Calculated properties

Formula; Symmetry; System; Method; Shear modulus [GPa]; Young modulus [GPa]
LuCuGe; P63/mmc; no spin; r²SCAN; 63; 156
Ir3ScB2; P6/mmm; -; r²SCAN; 149; 378
MnCrO4 (manganese chromate); Cmcm; -; r²SCAN+U; 40; 98
TlSe-type thallium monosulfide; -; -; r²SCAN+rVV10; 15; 40